Computed values

polar orthorhombic (Pca21) HfO2 with Gd on 6.25% of the cation sites and compensating vacancies on 1.56% of the O sites, (111) film at +1% biaxial strain, one quasi-random Hf30Gd2O63 cell, uniform polarization reversal with the polar and spacer layers swapping roles
functional: DFT (PBEsol)
remark: not checked against measurements
energy of the reversed state relative to the start, with the dopants left in place: 15.4 meV per formula unit
spontaneous polarization (half the charge switched along c): 46.2 μC/cm²